Computed values

According to r2SCAN+rVV10, Ga3HfBr7 (Cm) has a closest Hf–Br contact distance of 2.57 angstrom and a closest Ga–Br contact distance of 2.59 angstrom.